First-principles data

Pd3Au3Ag3In5Sn (R3) by PET-OMat-S (machine-learned potential) → formation energy -0.22 eV/atom
ScNbCo2Sb2 (Pmn21), (110) surface, 11.3 Å film by rVV10 → ionization energy 4.16 eV
IrRh2Pt (P4/mmm), (110) surface, d_slab = 3.8 Å by DFT-HSE06 (remark: doubtful: it includes the strain energy of another functional's geometry) → surface energy 2.64 J/m2
PtCu3 (P6_3/mmc), (0001) surface, d_slab = 8.4 Å by DFT-PBEsol → density of states within about 0.2 eV of the Fermi level 0.397 states/eV per atom
Co4PtNi4 (I4/mmm), (110) surface, d_slab = 15.9 Å by DFT-r2SCAN → density of states within about 0.2 eV of the Fermi level 0.871 states/eV per atom, spin polarisation near the Fermi level -67.14 %, largest spin moment on one atom 2.143 μB
ZrPt8 (I4/mmm) by DFT-HSE06 → calculated band gap 0.00 eV
RbO4I (I41/a), (001) surface, 9.7 Å film by DFT-r2SCAN → electron affinity 4.65 eV
Ag2ZnGeTe4 (I-42m), neutral zinc vacancy (V_Zn), supercell size: 32 atoms, reference: pure elements by PET-MAD-S 1.6 (machine-learned potential) → formation energy 1.61 eV
MgPt6Al (P4/mmm), neutral antisite magnesium on the platinum sublattice (Mg_Pt) (next to 4 Al and 8 Pt), supercell size: 32 atoms, reference: pure elements by MACE-MPA-0 (machine-learned potential) → formation energy -1.09 eV
T-YNbO4 by SCAN+rVV10 (remark: doubtful: it includes the strain energy of another functional's geometry) → formation energy -3.60 eV/atom
Hf3Si2 (P4/mbm), beryllium-on-silicon substitution (Be_Si), 1 of 12 replaced by DFT-PBEsol → density of states within about 0.4 eV of the Fermi level 0.674 states/eV per atom
HfSeTe (Pm), 2D form, 2-layer by DFT (LDA) (remark: doubtful) → work function 5.19 eV